DFT results

Compound  Space group  Method  Result
TiLiKSe3  C2/c, no. 15  r2SCAN+rVV10  u_rms(K) along a at 298 K 0.169 Å; square root of the b-axis mean-square displacement of K at 298 K 0.167 Å; root-mean-square displacement of potassium along the c axis at 298 K 0.154 Å; u_rms(Li) along a at 298 K 0.202 Å; square root of the b-axis mean-square displacement of Li at 298 K 0.146 Å; root-mean-square displacement of lithium along the c axis at 298 K 0.206 Å
RbAlSiO4  Pna21  DFT (r2SCAN)  u_rms(Rb) along a at 298 K 0.128 Å; square root of the b-axis mean-square displacement of Rb at 298 K 0.159 Å; root-mean-square displacement of rubidium along the c axis at 298 K 0.152 Å; u_rms(Al) along a at 298 K 0.085 Å; square root of the b-axis mean-square displacement of Al at 298 K 0.081 Å; root-mean-square displacement of aluminum along the c axis at 298 K 0.076 Å
Pd4S  P-421c, no. 114  DFT (r2SCAN)  root-mean-square displacement of palladium along the c axis at 298 K 0.092 Å; rms displacement of Pd perpendicular to c at 298 K 0.089 Å; root-mean-square displacement of sulfur along the c axis at 298 K 0.094 Å; rms displacement of S perpendicular to c at 298 K 0.084 Å
ScAgBaSe3  P21/m, no. 11  r2SCAN+rVV10  u_rms(Ag) along a at 298 K 0.151 Å; square root of the b-axis mean-square displacement of Ag at 298 K 0.124 Å; root-mean-square displacement of silver along the c axis at 298 K 0.115 Å; u_rms(Ba) along a at 298 K 0.110 Å; square root of the b-axis mean-square displacement of Ba at 298 K 0.089 Å; root-mean-square displacement of barium along the c axis at 298 K 0.110 Å